Crystal & Functional & Remark & Result \\
\hline
cubic SrTiO$_3$(100) deposited on matlockite-type NdOCl(001) & r2SCAN+rVV10 with HSE06 band edges & 4f levels left out & valence offset (film less substrate) 1.80 eV; conduction offset (film less substrate) -0.81 eV \\
film of Sc(0001) on Sn-terminated 211 MAX-structured Zr$_2$SnC(0001) & r2SCAN+rVV10 & - & spacing 2.49 Å \\
Ni(111) on ZnGa2O4(001) (spinel structure) & r2SCAN+rVV10 & this method failed a lab check: a work of adhesion's change between two substrates & work of separation 1.50 J/m²; work of adhesion (at most twice the metal's surface energy) 1.50 J/m²; contact angle 113 degrees \\
tetragonal TiH$_2$(101)/hexagonal MgTe(11$\bar{2}$0) & r2SCAN+rVV10 with HSE06 band edges & this method failed a lab check: a barrier's change between two metals on one substrate & electron barrier 1.17 eV; hole barrier 1.94 eV \\
cubic Laves phase NdPt$_2$(111)/orthorhombic MgSiN$_2$(010) & r2SCAN+rVV10 with HSE06 band edges & this method failed a lab check: a barrier's change between two metals on one substrate; 4f levels left out & electron barrier 2.74 eV; hole barrier 2.85 eV \\
interface of Si$_{0.125}$Ge$_{0.8125}$Sn$_{0.0625}$ with Ge, pseudomorphic on Ge(001) & HSE06 + spin-orbit coupling & - & electron barrier from the first layer into the second -0.018 eV; hole barrier from the first layer into the second -0.005 eV; calculated first layer's gap 0.739 eV; calculated second layer's gap 0.716 eV \\
interface of ZnCdS (Zn fraction 0.6875) with GaAsP (P fraction 0.0625), pseudomorphic on MgS(110) & HSE06 + spin-orbit coupling & - & hole barrier from the first layer into the second -1.450 eV; calculated first layer's gap 2.581 eV; calculated second layer's gap 1.359 eV \\
interface of Al$_{0.9375}$Ga$_{0.0625}$As$_{0.9375}$P$_{0.0625}$ with GaAs, pseudomorphic on GaAs(001) & HSE06 + spin-orbit coupling & - & electron barrier from the first layer into the second -0.103 eV; hole barrier from the first layer into the second -0.575 eV; calculated first layer's gap 1.983 eV; calculated second layer's gap 1.304 eV \\
lead in nickel at 900 K & r2SCAN meta-GGA & - & free energy of segregation to grain boundaries -1.082 eV; segregation energy at the deepest site -1.437 eV; volume added per dissolved atom 11.766 Å³ \\
monoclinic As$_2$Te$_3$(001) deposited on α-BaCu$_2$Se$_2$(101) & r2SCAN+rVV10 with HSE06 band edges & - & valence offset (film less substrate) 0.00 eV; conduction offset (film less substrate) -1.02 eV \\
PtCoO$_2$ deposited on Si(001) & r2SCAN with HSE06 band edges & this method failed its lab check & electron barrier 0.66 eV; hole barrier 0.46 eV \\
SiO$_2$(amorphous)/HfO$_2$(largely crystalline) with a layer of 75% V–25% La mixed oxide & r2SCAN meta-GGA & a learned potential made the glass & threshold shift -0.343 V; added thickness 3.464 Å; energy per cation from its crystalline oxide -0.419 eV \\
Y$_3$Nb/ZrO$_2$ & r2SCAN meta-GGA & a learned potential made the glass; this method failed a lab check: effective work function on HfO₂ & effective work function 3.532 eV \\
cubic BaMoO$_3$(100)/rhombohedral Ba$_3$Nb$_2$O$_8$(01$\bar{1}$2) & r2SCAN+rVV10 with HSE06 band edges & this method failed a lab check: a barrier's change between two metals on one substrate & electron barrier 1.82 eV; hole barrier 4.37 eV \\
ScNi deposited on Ge(111) & r2SCAN meta-GGA & - & interface energy -0.66 J/m² \\
trigonal Co$_2$AlSi$_2$(11$\bar{2}$0)/antiferroelectric PbZrO$_3$(100) stack & r2SCAN+rVV10 & this method failed a lab check: work of separation & work of separation 0.95 J/m² \\